Simulation summary

tungsten disilicide (space group No. 139), interstitial C atom, C at the most stable site, with 3 Si and 2 W neighbors, relative to diamond by r2SCAN meta-GGA (remark: not checked against measurements) => solution energy (without zero-point energy) 4.76 eV
CoSi2 (space group Fm-3m), La on Co's site, rich limits set by the pure elements or spontaneous vacancies, ignoring other compounds by r2SCAN meta-GGA (remark: not checked against measurements) => solution energy (Co-rich, La from bulk La) 4.72 eV, solution energy (Si-rich, La from bulk La) 3.49 eV
titanium nitride (space group No. 225), Re substitutional on Ti by r2SCAN meta-GGA (remark: not checked against measurements) => solution energy (against bulk Re and bulk Ti) 4.83 eV
vanadium aluminum carbide (space group No. 194), Pt substitutional on Al by RPBE on r2SCAN geometries (remark: not checked against measurements) => solution energy (against bulk Pt and bulk Al) -0.46 eV
added In atom in a-Y$_2$O$_3$, q = +3, midgap Fermi level, mean over the most stable site in each supercell by PBEsol on r2SCAN geometries (remark: not checked against measurements; a learned potential made the glass) => solution energy (against bulk In) 0.31 eV, solution energy (against a free In atom) -2.41 eV
an extra K atom in amorphous HfAl2O5, charge +1, Fermi level at mid-gap, mean over cells' lowest sites by HSE06 on r2SCAN geometries (remark: not checked against measurements; a learned potential made the glass; the glass settled further in some cells) => solution energy (against a free K atom) -2.09 eV
dinickel silicide (space group No. 62), La substitutional on Si, Δμ$_i$ ≤ 0 and vacancy E$_f$ ≥ 0 as the only bounds on the rich limits, no limits from other compounds by RPBE on r2SCAN geometries (remark: not checked against measurements) => solution energy (Ni-rich, La from bulk La) 1.63 eV, solution energy (Si-rich, La from bulk La) 3.17 eV
molybdenum disilicide (space group No. 139), Cd substitutional on Mo by optB86b-vdW on r2SCAN geometries (remark: not checked against measurements; may not be converged with the cell's size) => solution energy (against bulk Cd and bulk Mo) 4.72 eV
an extra Ni atom in organosilicate glass (SiCOH) with one methyl group to three Si, charge +1, Fermi level at mid-gap, mean over cells' lowest sites by r2SCAN meta-GGA (remark: not checked against measurements; the glass is a bond-switching model) => solution energy (against bulk Ni) 2.68 eV, solution energy (against a free Ni atom) -1.91 eV
Si-rich a-SiN:H (13% H) containing one added Co atom, charge state 0, averaged over the lowest-energy site in each cell by r2SCAN meta-GGA (remark: not checked against measurements; the glass is a bond-switching model; the glass settled further in some cells) => solution energy (against bulk Co) 1.20 eV, solution energy (against a free Co atom) -3.43 eV
niobium carbide (space group No. 225), interstitial Ir atom by RPBE on r2SCAN geometries (remark: not checked against measurements; the ideal crystal is unstable in this method; it pushes an atom of C off its site) => solution energy (against bulk Ir) 7.63 eV
tungsten carbide (space group No. 187), Sc substitutional on W by PBEsol on r2SCAN geometries (remark: not checked against measurements; may not be converged with the cell's size) => solution energy (against bulk Sc and bulk W) 1.78 eV